DFT results

Calculations on Sn4SiGe3 (space group Pmm2) (shear strain of +2.25% between the [001] and [100] directions) with PET-MAD-S 1.6 (machine-learned potential) (remark: without LO-TO splitting) yield a highest zone-center phonon of 343 cm-1.
With DFT-PBEsol, we obtain for Ba6STeSe4 (space group C2/m) (remark: without LO-TO splitting) a highest zone-center phonon of 183 cm-1.